We ran PBEsol on HSE06 geometries on Cu on B's site in BN in F-43m (charge -1, spin 1/2, about Cs symmetry, nucleus: B with 4 N at 1.49 to 1.58 Å, 2.6 Å from the atom with the most spin) and found that its isotropic hyperfine parameter a for ¹¹B is 0.33 MHz, its ¹¹B anisotropic hyperfine constant b (A∥ = a + 2b) is 1.12 MHz, its e²qQ/h for ¹¹B is -0.64 MHz and its Voronoi atomic spin population ρ is 0.000 electrons.